Calculated properties

Ni (nickel) in Fm-3m was studied in LDA (VWN) (remark: doubtful), where its magnetic moment equals 0.00 μB/atom. As measured, Ni (Fm-3m) has a saturation moment per atom of 0.6 μB (bulk).

Within hybrid DFT (HSE06), V2Te3 in R-3 (+2% biaxial strain in the (0001) plane) is found to have a magnetic moment of 0.87 μB/atom.